PBEsol energies in the five-frequency model gives Cd impurity in Ag at 550 °C and +0.4 GPa (remark: positive pressure is hydrostatic tension) an activation energy for solute diffusion of 1.65 eV.

r2SCAN+rVV10 gives yttrium thiophosphate (space group P-1) a ΔE_f of -1.22 eV/atom.

r2SCAN+rVV10 predicts that Ac1 Be1 Ge1 (space group P63/mmc) has an average volume per atom of 22.7 Å3/atom.

r2SCAN+rVV10 predicts that Cd1 S7 W2 (space group C2) has a calculated density of 4.07 g/cc, a ΔE vs. competing phases of 289 meV per atom and an E_coh per atom of 4.38 eV/atom.

r²SCAN predicts that Al1 Ge7 Ti4 (space group I-4m2) has a calculated density of 6.32 g/cc, a ΔE vs. competing phases of 9 meV per atom, an E_coh per atom of 4.57 eV/atom and a density of states at the Fermi level of 0.22 per eV per atom.

r2SCAN+rVV10 gives Li2 Nb8 Pt2 Rh7 (space group I4/mmm) a ΔE_f of -0.44 eV/atom.

Our DFT code (r2SCAN) predicts that diamond (C), doped with 10^19 cm⁻³ B, grown at 1700 °C has a log10 of the free hole concentration p in cm⁻³ of 17.80, a log10 of the solid solubility limit in atoms/cm³ of 20.28 and a dopant supersaturation of -1.06 eV.

VASP (PBEsol) predicts that beryllium-doped GaAs with a dopant concentration of 10^19.09 cm⁻³, annealed at 550 °C after growth at 880 °C, an anion share of 0.53 and a hydrogen partial pressure of 10^−1 bar has a log10 of the free hole concentration p in cm⁻³ of 19.09, an acceptor transition level relative to the VBM of 0.0202 eV, a log10 of the number of compensating elementary charges per cm³ of 14.48 and a dopant supersaturation of -0.875 eV.

r2SCAN+rVV10 gives Mo12 Ru6 Se24 Sn1 (space group P1) a computed energy gap of 0.00 eV.

PBE gives Os2 Y1 (space group Fd-3m) a ΔE vs. competing phases of 41 meV per atom.

r²SCAN predicts that cesium tungstate (space group Pnma) has an E_ST (electron) of 1.06 eV, a depth of the electron polaron state below the conduction band minimum of 2.68 eV and a depth of the small electron polaron state localised on tungsten of 2.68 eV.

PBE gives Au2 Pb1 Th1 (space group Fm-3m) a magnetization M of 0.00 Bohr magnetons per atom.

VASP (PBEsol) gives GaSb, doped with 10^20.1 cm⁻³ Be, grown at 700 °C with anion share 0.9 and 10^−1 bar of hydrogen, annealed at 400 °C a log10 of the free hole concentration p in cm⁻³ of 20.10, an acceptor transition level relative to the VBM of 0.0100 eV, a log10 of the solid solubility limit in atoms/cm³ of 20.53 and a dopant supersaturation of -0.277 eV.

Our DFT code (PBEsol) predicts that Si(001) + 2 Cl + 1 O (structure 24084d) has an energy relative to the initial configuration of -0.68 eV.

Our DFT code (r2SCAN) gives 4H-SiC:Al ([Al] = 10^20.25 cm⁻³, growth temperature 2200 °C, anion share 1) a log10 of the free hole concentration p in cm⁻³ of 19.90, a log10 of the number of compensating elementary charges per cm³ of 15.89 and a dopant supersaturation of -0.422 eV.

Our DFT code (PBEsol) gives HfO2: polar orthorhombic HfO2 with 2 Si added, and 2 Hf and 1 O removed, in charge state +2, structure 928e16 an energy relative to the initial configuration of 0.06 eV.